According to r2SCAN on HSE06 geometries, the point defect $\mathrm{H_{i}}$ in 3C-silicon carbide (3C polytype, charge 0, spin 1/2, about Cs symmetry, nucleus: C with 4 Si at 1.88 to 1.89 Å, 3.56 Å from the atom with the most spin, mean of 3 alike) (remark: this charge is never the stable one; the cell is far too small for this state; in a test radical the isotropic part was over 25% off the all-electron value) has an A$_{iso}$(¹³C) of 21.8 MHz and a ¹³C anisotropic hyperfine parameter b (A∥ = a + 2b) of 0.09 MHz.